La8Pd2Ag (C2/m, monoclinic) / PET-MAD-S 1.6 (machine-learned potential) (remark: without LO-TO splitting) / ω_max(Γ): 121 cm-1
Y3Ru2Pb (P4/mmm, tetragonal) / PBEsol (remark: without LO-TO splitting) / ω_max(Γ): 210 cm-1
YCuF6 (R-3m, rhombohedral) / SevenNet-0 (machine-learned potential) (remark: without LO-TO splitting) / ω_max(Γ): 578 cm-1
Ba3GeAlSn2 (Imm2, orthorhombic) / PET-MAD-S 1.6 (machine-learned potential) (remark: without LO-TO splitting) / ω_max(Γ): 324 cm-1